Calculated properties

1. alpha-quartz-type GaAsO₄ (space group P3₁21): DFT-r2SCAN n (E ⊥ c) 1.698, index of refraction for c-polarized light 1.726